With TM, we obtain for the Zr-Ru-Ga compound ZrRu₄Ga₃ in P4/mmm a density of states within about 0.2 eV of the Fermi level of 0.775 states/eV per atom. With LDA+SOC, we obtain for YInSc2Te2 in P4mm a density of states within about 0.2 eV of the Fermi level of 1.026 states/eV per atom. With PBEsol, we obtain for the Co-Ni-In compound CoNiIn₂ in P4/mmm a density of states within about 0.2 eV of the Fermi level of 0.497 states/eV per atom, a mean Fermi velocity of 5.152 10⁵ m/s, a spin polarisation near the Fermi level of -4.21 %, a shear modulus (Hill average) of 54.12 GPa, a Young's modulus (Hill average) of 144.2 GPa and an elastic constant C11 of 180.7 GPa. With BEEF-vdW, we obtain for Ag₂CuCoSr₄N₂ in I4/mmm a density of states within about 0.2 eV of the Fermi level of 0.447 states/eV per atom, a spin polarisation near the Fermi level of -20.62 % and a largest spin moment on one atom of 1.459 μB. Calculations on platinum copper silicide (Pt₂CuSi) in P4/mmm (lattice parameters set to Rh₂CuSi values) with rSCAN yield a density of states within about 0.2 eV of the Fermi level of 0.372 states/eV per atom and a mean Fermi velocity of 6.437 10⁵ m/s. Calculations on NbAsS in Immm (under uniaxial strain of +1.5% in the [001] direction) with PBEsol yield a density of states within about 0.2 eV of the Fermi level of 0.737 states/eV per atom, an energy relative to the unstrained cell of 1.828 meV/atom and a uniaxial stress, positive in tension of 2.259 GPa. Calculations on the In-Cu-Sn compound InCu₂Sn₄ in R3̄m (biaxial ε∥ = -2%, (112̄0) plane) with optB86b-vdW yield a density of states within about 0.2 eV of the Fermi level of 0.388 states/eV per atom. Calculations on ordered In₀.₅Al₁.₅NAs in P3m1 (biaxial ε∥ = +1%, (112̄0) plane) with PBEsol+D3(BJ)+SOC yield a density of states within about 0.2 eV of the Fermi level of 0.094 states/eV per atom. Calculations on the Au-In compound AuIn₂ in Fm3̄m (under uniaxial strain of +1.6% in the [111] direction) with PBEsol yield a density of states within about 0.2 eV of the Fermi level of 0.347 states/eV per atom, a mean Fermi velocity of 11.41 10⁵ m/s and a uniaxial stress, positive in tension of 0.741 GPa. Calculations on V₂Zr₂CN₃ in Cmmm with LDA yield a density of states within about 0.2 eV of the Fermi level of 0.540 states/eV per atom. Calculations on the Dy-Ni-Sn compound DyNi₄Sn in Cmmm with PBEsol yield a density of states within about 0.2 eV of the Fermi level of 1.908 states/eV per atom, a spin polarisation near the Fermi level of -60.61 % and a largest spin moment on one atom of 4.732 μB. With r2SCAN, we obtain for HgSbP in Cm a density of states within about 0.2 eV of the Fermi level of 0.076 states/eV per atom. With LDA, we obtain for the Mo-Cu compound Mo₃Cu in Cmmm a density of states within about 0.2 eV of the Fermi level of 0.582 states/eV per atom and a mean Fermi velocity of 6.314 10⁵ m/s. With r2SCAN, we obtain for niobium gallium carbide (Nb₂GaC) in R3m a density of states within about 0.2 eV of the Fermi level of 0.380 states/eV per atom and a mean Fermi velocity of 4.956 10⁵ m/s. With HSE06+D3(BJ), we obtain for Pt₃Se₄Te₂ in P3m1 (+1.6% strain along [112̄0], no Poisson relaxation) a density of states within about 0.2 eV of the Fermi level of 0.241 states/eV per atom, an energy relative to the unstrained cell of 3.636 meV/atom and a uniaxial stress, positive in tension of 3.448 GPa. With MS0, we obtain for Sn2Ge3C in P3m1 (-1.2% biaxial strain in the (10-10) plane) a density of states within about 0.2 eV of the Fermi level of 0.089 states/eV per atom. With r2SCAN+rVV10, we obtain for LaCoSi in I41md a density of states within about 0.2 eV of the Fermi level of 0.747 states/eV per atom. With r2SCAN, we obtain for the Ti-Ru-Co-Ga compound TiRuCoGa in F4̄3m a density of states within about 0.2 eV of the Fermi level of 0.114 states/eV per atom. With HSEsol, we obtain for the Cr-Ru compound CrRu₃ in Pm3̄m a density of states within about 0.2 eV of the Fermi level of 0.761 states/eV per atom and a mean Fermi velocity of 6.186 10⁵ m/s. With mBEEF, we obtain for NbZr2C in Cmcm (+3% biaxial strain in the (010) plane, other dimensions held) a density of states within about 0.2 eV of the Fermi level of 0.899 states/eV per atom. With LDA, we obtain for ordered Al₀.₅In₀.₅Pt in Cmcm (lattice parameters set to MgPt₂In values) a density of states within about 0.2 eV of the Fermi level of 0.367 states/eV per atom. Calculations on Zr₂HfS₂Se₂Te₂ in Cm (biaxial ε∥ = -1.2%, (001) plane) with LDA yield a density of states within about 0.2 eV of the Fermi level of 0.192 states/eV per atom. Calculations on cubic perovskite FeSrO₃ in Pm3̄m with r2SCAN yield a density of states within about 0.2 eV of the Fermi level of 0.167 states/eV per atom, a spin polarisation near the Fermi level of 13.05 % and a largest spin moment on one atom of 3.279 μB. Measurements on it find an ordered moment of 2.7 μB (cubic perovskite, for Fe, 77 K, stoichiometric, helical order). With PBEsol, we obtain for titanium nickel boride (Ti₂NiB₂) in P4/mbm (lattice parameters set to Ti₂RuB₂ values) a density of states within about 0.2 eV of the Fermi level of 0.880 states/eV per atom.